Compound, Symmetry, System, Functional, avg. distance from Ce to its 12 NNs [Å]
LaCeAu2Sb2Bi2, Pmm2, "superlattice, 1/1 stacking", GGA-PBEsol, 3.282